Simulation summary

Within DFT (PBE), ScInN2 [P4/mmm] (+1.2% shear strain between [001] and [110]) is found to have a total energy per atom referenced to zero strain of 0.727 meV per atom and a shear stress σ<sub>s</sub> of 1.527 GPa.
AlBN2 [Pm] (+1.8% shear strain between [010] and [100]) was studied in DFT-LDA, where its total energy per atom referenced to zero strain equals 0.307 meV per atom and its shear stress σ<sub>s</sub> equals 0.596 GPa.
Within EDIP (force field), 3C-SiC [F-43m] (+1.6% uniaxial strain along [110]) is found to have a total energy per atom referenced to zero strain of 3.065 meV per atom and a σ (uniaxial, tension positive) of 5.840 GPa.
Within PBE+rVV10L, fluorite-type PtAl<sub>2</sub> (biaxially strained by +3% in the (110) plane) (remark: doubtful) is found to have a total energy per atom referenced to zero strain of 12.97 meV per atom.